Task: estimate the HSE06 result for the Au4CuGa2(010) surface (space group Pbam) (film 12.0 angstroms in thickness).
Answer: work function Φ 4.67 eV

Task: estimate the r2SCAN result for the YHfP2(11-20) surface (space group R-3m) (film 7.6 angstroms in thickness).
Answer: average nearest-neighbor distance 2.585 angstrom, slab thickness between the outermost nuclei 5.987 angstrom and separation of the closest pair of atoms 2.460 angstrom

Q: What does MN15-L give for ScFeZn4 (space group F-43m)?
A: The electronic DOS in a window of about ±0.4 eV centered on the Fermi energy is 0.444 states/eV per atom, the spin polarization P close to the Fermi level is -64.43 % and the maximum spin magnetic moment on a single atom is 2.918 μB.

Q: What does rev-vdW-DF2 give for Se_C (site 2 of 5) in Zr2Ta2MoC5 (space group Imm2) (on 1 of 15 sublattice sites)?
A: The electronic DOS in a window of about ±0.4 eV centered on the Fermi energy is 0.350 states/eV per atom.

Task: estimate the HSE06 result for Sc4CSe3 (space group Cmmm).
Answer: Debye temperature ΘD from the average sound velocity 468.5 K

Q: What does HSE06 give for the YScCS(11-20) surface (space group P63mc) (film 5.3 angstroms in thickness)?
A: The theoretical Eg (direct) is 1.139 eV.

Q: What does r2SCAN+D3(BJ) give for α-As?
A: The cell parameter a is 3.756 angstrom, the lattice parameter c is 10.62 angstrom, the calculated density is 5.752 g cm⁻³, the average nearest-neighbor distance is 2.512 angstrom and the average layer-to-layer distance is 3.540 angstrom.
When it is measured, a = 3.76, c = 10.555 Å (arsenic structure, 299 K, X-ray diffraction) and the density is 5.73 g/cm³ (gray arsenic (α)).

Task: estimate the MACE-MPA-0 (machine-learned potential) result for BaCa3Zn2N2Sb2 (space group Pm).
Answer: average volume per atom 23.8 A^3/atom

Task: estimate the LDA result for MgZnCd2O4 (space group Pmmm) (remark: doubtful: it includes the strain energy of another functional's geometry).
Answer: E_form -1.65 eV/atom

Q: What does N12 give for a (010) slab of Tl4InI5 (around 10 Å in thickness)?
A: The electron affinity (EA) is 2.67 eV.

Task: estimate the HSE03 result for the Ni2Al5(001) surface (space group C2/c) (film 9.9 angstroms in thickness).
Answer: electronic DOS in a window of about ±0.2 eV centered on the Fermi energy 0.316 states/eV per atom

Q: What does LDA give for the AuAsTe(010) surface (space group Cm) (film 8.0 angstroms in thickness) (remark: doubtful: it includes the strain energy of another functional's geometry)?
A: The surface energy γ is 0.91 J m-2.

Q: What does r2SCAN give for SnSi9 (space group Cm)?
A: The cell parameter a is 6.799 angstrom, the b lattice parameter is 19.63 angstrom and the lattice parameter c is 3.921 angstrom.

Q: What does HSE06 give for As_Se in ordered GeS0.5Se0.5 (space group P3m1) (on 1 of 9 sublattice sites)?
A: The electronic DOS in a window of about ±0.4 eV centered on the Fermi energy is 0.070 states/eV per atom.

Q: What does HSE06 give for the (0001) surface of Rh2Pt (space group P-3m1) (6.6 Å film)?
A: The theoretical band-gap energy is 0.00 eV.

Q: What does r2SCAN+D3(BJ) give for ordered TaSe0.25S2.75 (space group Pm)?
A: The E_form is -1.01 eV/atom.

Task: estimate the HISS result for V_Ta⁰ (site 1 of 3) in HfTa5C6 (space group P4/mmm) (48-site supercell).
Answer: electronic DOS in a window of about ±0.4 eV centered on the Fermi energy 0.216 states/eV per atom

Task: estimate the HSE06 result for CuAuInAlTe4 (space group I-4).
Answer: mh* (harmonic average over directions) 0.187 m₀ and mixing enthalpy with respect to I-42m Cu2InAlTe4 and I-42m Au2InAlTe4 -1.849 meV atom⁻¹

Q: What does PBEsol give for a neutral Pd vacancy in MgLa2Pd2 (space group P4/mbm) (30-atom cell)?
A: The electronic DOS in a window of about ±0.4 eV centered on the Fermi energy is 0.733 states/eV per atom.

Task: estimate the PBEsol result for the Ta2Se3(110) surface (space group P21/m) (film 11.9 angstroms in thickness).
Answer: theoretical band-gap energy 0.00 eV

Task: estimate the GAM result for a neutral Zn-on-Ta antisite in TaCu2Zn3 (space group P4/mmm) (24-atom cell, from the pure elements).
Answer: formation enthalpy 0.49 eV

Q: What does r2SCAN give for the Bi3PS3(010) surface (space group P21/m) (film 10.2 angstroms in thickness)?
A: The electron affinity (EA) is 4.57 eV.

Q: What does vdW-DF-cx give for H_i⁰ in ZrIr7 (space group Fm-3m) (32-site supercell)?
A: The electronic DOS in a window of about ±0.4 eV centered on the Fermi energy is 0.723 states/eV per atom.

Q: What does MS0 give for the MgLa2N2(100) surface (space group I4/mmm) (film 9.3 angstroms in thickness)?
A: The work function Φ is 2.47 eV.